Calculated properties

BaYCuTe2Se in Cmcm by r²SCAN+rVV10 → a-axis hole mass mh,a 0.30 m_0, b-axis hole mass mh,b 0.70 m_0, effective mass of holes in the c direction 1.3 m_0
(ClO2)BF4 in Cc, #9 by r²SCAN+rVV10 → effective mass of holes at 12° to the a-axis 23 m_0, b-axis hole mass mh,b 32 m_0
C5H4O2N2 in P2_1/m, #11 by r²SCAN+rVV10 → mh at 11° to the (001) plane normal 5.8 m_0, b-axis hole mass mh,b 23 m_0, effective mass of holes at 11° to the a-axis 27 m_0
FeCr2TiO6 in P1, #1 by r²SCAN+U → mh* (17° from b*) 13 m_0, hole effective mass at 10° from the a* axis 22 m_0